1. a-HfO2 slab with 6.7 surface OH per nm², reaction O-H* + Hf(NMe2)4 → O-Hf(NMe2)3* + HNMe2 (Hf(NMe2)4 = tetrakis(dimethylamido)hafnium) at a full inhibitor layer of FC6H4NH2 (bound by FC6H4NH2 + OH* → C6H5NF* + H2O; 3.3 per nm²), supercell area 1.19 nm², p_gas = 10 Pa: transition-state theory on optB88-vdW//r²SCAN+rVV10 (remark: not checked against measurements; a surface atom is drawn up, over an unknown barrier; from a constrained structure, not a true saddle; one patch of a glass that a learned potential made; the inhibitors move aside, over an unknown barrier; with estimated vibrations) log10 of the site-normalised net rate (s⁻¹) at 150 °C, parallel reactions not considered -7.3, log10 of the site-normalised net rate (s⁻¹) at 250 °C, parallel reactions not considered -6.9, log10 of the site-normalised net rate (s⁻¹) at 350 °C, parallel reactions not considered -6.7
2. Cu(111) (clean surface), reaction [C2H3O2]* + HfCp(OMe)3 → OMe* + [C2H3O2]Hf(C5H5)(OMe)2* (HfCp(OMe)3 = (cyclopentadienyl)trimethoxohafnium) at a full inhibitor layer of acetic acid (bound by AcOH → C2H3O2* + ½ H2; 6.7 per nm²), less one molecule per cell,, supercell area 1.48 nm², p_gas = 10 Pa: transition-state theory on r²SCAN+rVV10 (remark: not checked against measurements; the product can fall back, so it assumes a further step that takes 1 s; with estimated vibrations) log10 of the site-normalised net rate (s⁻¹) at 150 °C, parallel reactions not considered -7.9, log10 of the site-normalised net rate (s⁻¹) at 250 °C, parallel reactions not considered -9.4, log10 of the site-normalised net rate (s⁻¹) at 350 °C, parallel reactions not considered -10.5
3. (101)-oriented α-cristobalite SiO2 with single ≡Si–OH groups at a surface concentration of 4.9 nm⁻², reaction Mo(CO)6 → Mo(CO)5* + CO, supercell area 1.63 nm², p_gas = 10 Pa: transition-state theory on ωB97M-V//r²SCAN+rVV10 (remark: r2SCAN+rVV10 missed its lab check on sticking probabilities) log10 of the site-normalised net rate (s⁻¹) at 150 °C, parallel reactions not considered -9.5, log10 of the site-normalised net rate (s⁻¹) at 250 °C, parallel reactions not considered -7.7, log10 of the site-normalised net rate (s⁻¹) at 350 °C, parallel reactions not considered -6.4, log10 of the site-normalised net rate (s⁻¹) at 450 °C, parallel reactions not considered -5.4
4. Si(100)-(2×1), with one OH and one H on each dimer, and every OH on the same side of the row, reaction O-H* + Ru(tmm)(CO)3 → O-Ru(CO)3(tmm·H)* (Ru(tmm)(CO)3 = tricarbonyl(trimethylenemethane)ruthenium), 1.18 nm² cell, gas at 10 Pa: transition-state theory on ωB97M-V//r²SCAN+rVV10 (remark: r2SCAN+rVV10 missed its lab check on sticking probabilities; the product can fall back, so it assumes a further step that takes 1 s) log10 of the site-normalised net rate (s⁻¹) at 150 °C, parallel reactions not considered -9.7, log10 of the site-normalised net rate (s⁻¹) at 250 °C, parallel reactions not considered -9.0, log10 of the site-normalised net rate (s⁻¹) at 350 °C, parallel reactions not considered -9.7, log10 of the site-normalised net rate (s⁻¹) at 450 °C, parallel reactions not considered -10.3
5. wurtzite-type CoO(0001) surface with a bridging OH coverage of 5.7 nm⁻² (model of the native oxide of Co), reaction HfCp(NMe2)3 → Hf(C5H5)(NMe2)2* + NMe2* (HfCp(NMe2)3 = (cyclopentadienyl)tris(dimethylamido)hafnium), supercell area 1.40 nm², p_gas = 10 Pa: transition-state theory on HSE06-D3(BJ)//r²SCAN+rVV10 (remark: r2SCAN+rVV10 missed its lab check on sticking probabilities; a lower path may exist; includes a rearrangement of the surface; the product can fall back, so it assumes a further step that takes 1 s; with estimated vibrations) log10 of the site-normalised net rate (s⁻¹) at 150 °C, parallel reactions not considered -0.4, log10 of the site-normalised net rate (s⁻¹) at 250 °C, parallel reactions not considered -4.0, log10 of the site-normalised net rate (s⁻¹) at 350 °C, parallel reactions not considered -6.4, log10 of the site-normalised net rate (s⁻¹) at 450 °C, parallel reactions not considered -8.2
6. Ru(0001) (clean surface), reaction CoCp2 → Co(C5H5)* + C5H5* (CoCp2 = bis(cyclopentadienyl)cobalt) at a full inhibitor layer of butanethiol (bound by BuSH → C4H9S* + ½ H2; 5.7 per nm²), supercell area 1.57 nm², p_gas = 10 Pa: transition-state theory on rev-vdW-DF2//r²SCAN+rVV10 (remark: not checked against measurements; from a constrained structure, not a true saddle; the final products' energy is unknown; the inhibitors move aside, over an unknown barrier; with estimated vibrations) log10 of the site-normalised net rate (s⁻¹) at 150 °C, parallel reactions not considered -56.8, log10 of the site-normalised net rate (s⁻¹) at 250 °C, parallel reactions not considered -46.2, log10 of the site-normalised net rate (s⁻¹) at 350 °C, parallel reactions not considered -39.0
7. TiN(111) terminated by a full O overlayer where the next N plane would sit, with one H per three O, reaction O-[C6H11]* + HfCl4 → O-HfCl3* + [C6H11]Cl at a full inhibitor layer of 3-hexyne (bound by hexyne + H* → C6H11*; 3.1 per nm²), less one molecule per cell,, supercell area 1.62 nm², p_gas = 10 Pa: transition-state theory on optB88-vdW//r²SCAN+rVV10 (remark: not checked against measurements; from a constrained structure, not a true saddle; the final products' energy is unknown; with estimated vibrations) log10 of the site-normalised net rate (s⁻¹) at 150 °C, parallel reactions not considered -38.2, log10 of the site-normalised net rate (s⁻¹) at 250 °C, parallel reactions not considered -31.2, log10 of the site-normalised net rate (s⁻¹) at 350 °C, parallel reactions not considered -26.5
8. W(110) (clean surface), reaction Ru(acac)3 → Ru(acac)2* + acac* (Ru(acac)3 = tris(acetylacetonato)ruthenium), supercell area 1.48 nm², p_gas = 10 Pa: transition-state theory on rev-vdW-DF2//r²SCAN+rVV10 (remark: this method missed its lab check on sticking probabilities; a higher saddle may lie on the way; a lower path may exist; a structure isn't fully relaxed; crowded by its periodic images; the adsorbed molecule has a nearly broken bond; the product can fall back, so it assumes a further step that takes 1 s) log10 of the site-normalised net rate (s⁻¹) at 150 °C, parallel reactions not considered -3.5, log10 of the site-normalised net rate (s⁻¹) at 250 °C, parallel reactions not considered -2.3, log10 of the site-normalised net rate (s⁻¹) at 350 °C, parallel reactions not considered -1.6, log10 of the site-normalised net rate (s⁻¹) at 450 °C, parallel reactions not considered -1.1
9. clean germanium (100) surface with p(2×2) ordering of buckled dimers, reaction Si3H8 → SiH2(SiH3)* + SiH3*, supercell area 1.28 nm², p_gas = 10 Pa: transition-state theory on rev-vdW-DF2//r²SCAN+rVV10 (remark: this method missed its lab check on sticking probabilities; a lower path may exist; with estimated vibrations) log10 of the site-normalised net rate (s⁻¹) at 150 °C, parallel reactions not considered -5.0, log10 of the site-normalised net rate (s⁻¹) at 250 °C, parallel reactions not considered -4.2, log10 of the site-normalised net rate (s⁻¹) at 350 °C, parallel reactions not considered -3.7, log10 of the site-normalised net rate (s⁻¹) at 450 °C, parallel reactions not considered -3.3
10. a-Al2O3 slab with 7.2 surface OH per nm², reaction O-H* + WOCl4 → O-WOCl3* + HCl at a full inhibitor layer of (dimethylamino)trimethylsilane (bound by SiMe3(NMe2) + H* → SiC3H9* + C2H7N; 2.7 per nm²), supercell area 1.11 nm², p_gas = 10 Pa: transition-state theory on rev-vdW-DF2//r²SCAN+rVV10 (remark: not checked against measurements; one patch of a glass that a learned potential made; the slab has a lower form; with estimated vibrations) log10 of the site-normalised net rate (s⁻¹) at 250 °C, parallel reactions not considered -8.1, log10 of the site-normalised net rate (s⁻¹) at 400 °C, parallel reactions not considered -6.5, log10 of the site-normalised net rate (s⁻¹) at 550 °C, parallel reactions not considered -5.5
11. clean NiSi(010) (Pnma setting, b the shortest axis), reaction MoO2Cl2 → MoO2Cl* + Cl* at a full inhibitor layer of butanethiol (bound by BuSH → C4H9S* + H*; 4.4 per nm²), less one molecule per cell,, supercell area 1.13 nm², p_gas = 10 Pa: transition-state theory on optB88-vdW//r²SCAN+rVV10 (remark: not checked against measurements; from a constrained structure, not a true saddle; the reference layer relaxed to a lower form; the slab has a lower form; the top may be a constrained point on the way into the layer; with estimated vibrations) log10 of the site-normalised net rate (s⁻¹) at 250 °C, parallel reactions not considered 3.1, log10 of the site-normalised net rate (s⁻¹) at 400 °C, parallel reactions not considered 2.3, log10 of the site-normalised net rate (s⁻¹) at 550 °C, parallel reactions not considered 0.0
12. OH-terminated disordered RuO2 layer on Ru(0001) at 3.8 OH/nm², modelling native ruthenium oxide, reaction O-[C3H9Si]* + Ru(EtCp)2 → O-Ru(EtCp)* + [C3H9Si]EtCp (Ru(EtCp)2 = bis(ethylcyclopentadienyl)ruthenium) at a full inhibitor layer of (dimethylamino)trimethylsilane (bound by SiMe3(NMe2) + H* → SiC3H9* + C2H7N; 2.5 per nm²), supercell area 1.57 nm², p_gas = 10 Pa: transition-state theory on optB88-vdW//r²SCAN+rVV10 (remark: not checked against measurements; from a constrained structure, not a true saddle; its electronic state is in doubt; one patch of a glass that a learned potential made; the final products' energy is unknown; with estimated vibrations) log10 of the site-normalised net rate (s⁻¹) at 150 °C, parallel reactions not considered -42.0, log10 of the site-normalised net rate (s⁻¹) at 250 °C, parallel reactions not considered -34.2, log10 of the site-normalised net rate (s⁻¹) at 350 °C, parallel reactions not considered -28.8
13. amorphous MoO3 with 4.1 OH per nm² (a model of molybdenum's native oxide), carrying the product of O-H* + Ru(tmm)(CO)3 → O-Ru(CO)3(tmm·H)*, reaction Ru(CO)3(tmm·H)* + H2 → Ru(CO)2(tmm·H)(H2)* + CO, supercell area 1.46 nm², p_gas = 10 Pa: transition-state theory on rev-vdW-DF2//r²SCAN+rVV10 (remark: not checked against measurements; one patch of a glass that a learned potential made; the ligand could probably leave far faster unaided; with estimated vibrations) log10 of the site-normalised net rate (s⁻¹) at 150 °C, parallel reactions not considered -11.0, log10 of the site-normalised net rate (s⁻¹) at 250 °C, parallel reactions not considered -7.7, log10 of the site-normalised net rate (s⁻¹) at 350 °C, parallel reactions not considered -5.5, log10 of the site-normalised net rate (s⁻¹) at 450 °C, parallel reactions not considered -3.9
14. amorphous WO3 surface bearing 4.1 OH groups per square nanometer, a model of the native oxide on W metal, reaction Ru(EtCp)(dmpd) → C14H19Ru* + H* (by C-H scission; Ru(EtCp)(dmpd) = (2,4-dimethylpentadienyl)(ethylcyclopentadienyl)ruthenium), supercell area 1.46 nm², p_gas = 10 Pa: transition-state theory on r²SCAN+rVV10 (remark: this method missed its lab check on sticking probabilities; a by-product's leaving isn't counted; an upper limit; from a constrained structure, not a true saddle; its electronic state is in doubt; one patch of a glass that a learned potential made; the product can fall back, so it assumes a further step that takes 1 s; with estimated vibrations) log10 of the site-normalised net rate (s⁻¹) at 150 °C, parallel reactions not considered -17.5, log10 of the site-normalised net rate (s⁻¹) at 250 °C, parallel reactions not considered -15.5, log10 of the site-normalised net rate (s⁻¹) at 350 °C, parallel reactions not considered -15.4, log10 of the site-normalised net rate (s⁻¹) at 450 °C, parallel reactions not considered -15.3
15. Mo(110) (clean surface), reaction Ta(NtBu)(NMe2)3 → Ta(NtBu)(NMe2)2* + NMe2* (Ta(NtBu)(NMe2)3 = (tert-butylimido)tris(dimethylamido)tantalum) at a full inhibitor layer of butanethiol (bound by BuSH → C4H9S* + ½ H2; 5.9 per nm²), supercell area 1.54 nm², p_gas = 10 Pa: transition-state theory on optB88-vdW//r²SCAN+rVV10 (remark: not checked against measurements; from a constrained structure, not a true saddle; the final products' energy is unknown; with estimated vibrations) log10 of the site-normalised net rate (s⁻¹) at 150 °C, parallel reactions not considered -94.9, log10 of the site-normalised net rate (s⁻¹) at 250 °C, parallel reactions not considered -78.0, log10 of the site-normalised net rate (s⁻¹) at 350 °C, parallel reactions not considered -66.4
16. amorphous Si3N4 with 4.3 NH2 and 4.3 NH per nm², reaction C4H11O3Si* + H2 → Si(nBu)(OH)3 + H* at a full inhibitor layer of butyltrihydroxysilane (bound by Si(nBu)(OH)3 + NH2* → SiC4H11O3* + NH3; 3.4 per nm²), 1.16 nm² cell, gas at 10 Pa: transition-state theory on rev-vdW-DF2//r²SCAN+rVV10 (remark: r2SCAN+rVV10 missed its lab check on layers' densities and losses; its edge-sharing tetrahedra may be unusually reactive; one patch of a glass that a learned potential made; the slab has a lower form) log10 of the site-normalised net rate (s⁻¹) at 150 °C, parallel reactions not considered -31.2, log10 of the site-normalised net rate (s⁻¹) at 250 °C, parallel reactions not considered -24.7, log10 of the site-normalised net rate (s⁻¹) at 350 °C, parallel reactions not considered -20.4, log10 of the site-normalised net rate (s⁻¹) at 450 °C, parallel reactions not considered -17.3
17. hydroxylated monoclinic ZrO2(-111), with 4.5 bridging OH per nm², reaction [C2H5O]* + MoCl5 → Cl* + [C2H5O]MoCl4 at a full inhibitor layer of ethanol (bound by EtOH + OH* → C2H5O* + H2O; 4.5 per nm²), less one molecule per cell,, 1.33 nm² cell, gas at 10 Pa: transition-state theory on rev-vdW-DF2//r²SCAN+rVV10 (remark: not checked against measurements; in the adsorbed product the ligand only bridges to the surface; no saddle was found; the products lie above the transition state; with estimated vibrations) log10 of the site-normalised net rate (s⁻¹) at 250 °C, parallel reactions not considered 4.1, log10 of the site-normalised net rate (s⁻¹) at 400 °C, parallel reactions not considered 4.1, log10 of the site-normalised net rate (s⁻¹) at 550 °C, parallel reactions not considered 4.0